crystal	space group	system	functional	remark	result
wurtzite GaN	P63mc	interstitial Ga, charge +3, atom: N with 5 Ga at 1.95 to 2.14 Å, 1.9 Å from the defect	r2SCAN meta-GGA	-	Bader charge of N (ground state) -1.64 e; change in the Bader charge of N (from the perfect crystal) -0.03 e
c-boron phosphide	-	Sb replacing B, charge +1, 1 unpaired electron, no free-carrier scattering, 1e20 defects/cm³	r2SCAN + T-matrix and Boltzmann transport	this method missed its lab check on dopants that give free carriers; leaves out scattering by the defect's spin or reorientation	lattice thermal conductivity at 300 K (free paths limited by boundaries to 20 nm) 26.3 W/(m K); lattice thermal conductivity at 300 K (free paths limited by boundaries to 100 nm) 56.7 W/(m K); lattice thermal conductivity at 300 K (free paths limited by boundaries to 1000 nm) 87.9 W/(m K)
H2 adsorbed on Si-terminated C54-TiSi2(111) precovered with 8.8 Si per nm²	-	1.36 nm² cell	rev-vdW-DF2	this method missed its lab check on clean surfaces	adsorption energy (negative if bound) -0.06 eV; change in adsorption energy from the clean surface (positive if weaker) -0.01 eV
W on Zr's site in a stack of orthorhombic Hf0.5Zr0.5O2 between W(001) electrodes with 6.0 more O per nm²	-	2.6 Å from the electrode's outer plane at interface 1, at a site bonded to 7 O, 7.5×10¹³ per cm²	r2SCAN meta-GGA	one site in one model; only its sign was checked against measurements	shift of the electron barrier (positive if the effective work function rises) -0.04 eV
reduced-density amorphous InGaZnO₄ (ρ = 5.24 g cm⁻³)	-	O atom (bonded to 1 In, 1 Ga and 2 Zn; 3.01 Å from the defect) at interstitial H (charge -1; as H on metal; nearest metals In at 1.9 Å, In at 2.1 Å, Ga at 3.1 Å, Ga at 3.1 Å and Zn at 3.4 Å)	r2SCAN meta-GGA	such values missed their lab check; a learned potential made the glass; usually not the lowest form at this charge	quadrupole coupling C_Q of ¹⁷O 2.06 MHz; field-gradient asymmetry η 0.70
indium gallium oxide (amorphous, 1 In per 1 Ga)	-	In atom (neighbours O at 2.07, 2.13, 2.14 and 2.26 Å; nearest metal Ga at 2.93 Å; 1.91 Å from the defect) at an O vacancy (charge +1; the missing O was bonded to 2 In and 1 Ga; nearest metals Ga at 1.7 Å, In at 1.9 Å, In at 2.7 Å, Ga at 3.1 Å and Ga at 3.3 Å)	r2SCAN meta-GGA	not checked against measurements; a learned potential made the glass; this method's Ga and In couplings were 30 to 70% too small in two measured radicals; the isotropic part lacks core polarization; this form is never the stable one in HSE06	isotropic ¹¹⁵In hyperfine coupling 1575 MHz; principal ¹¹⁵In hyperfine value (smallest in size) 1515 MHz; principal ¹¹⁵In hyperfine value (middle in size) 1515 MHz; principal ¹¹⁵In hyperfine value (largest in size) 1696 MHz
substitutional chlorine impurity (Cl_O) in amorphous In-Ga-Zn-O of composition In:Ga:Zn = 5:1:6	-	at an O site originally bonded to Ga at 1.82 Å, In at 2.13 Å, In at 2.19 Å	HSE06 hybrid DFT	a learned potential made the glass; not checked against measurements; one site in one model	reaction energy of filling the O vacancy (negative if favourable) (from ½Cl2, charge 0 when empty and +1 when filled, Fermi level at the conduction band minimum) -2.07 eV; reaction energy of filling the O vacancy (negative if favourable) (from ½Cl2, charge +2 when empty and +1 when filled, Fermi level at the conduction band minimum) -1.10 eV
gaseous MoEtCl	-	name: chloro(ethyl)molybdenum	binary-encounter-Bethe (BEB) theory on Hartree-Fock orbitals with an ωB97M-V threshold	not checked against measurements; Hartree-Fock's electronic state may differ from DFT's	total electron-impact ionization cross section at 8 eV 0.0258 Å²; total electron-impact ionization cross section at 10 eV 0.287 Å²; total electron-impact ionization cross section at 12 eV 0.995 Å²; total electron-impact ionization cross section at 15 eV 2.84 Å²; total electron-impact ionization cross section at 20 eV 6.04 Å²; total electron-impact ionization cross section at 30 eV 10.3 Å²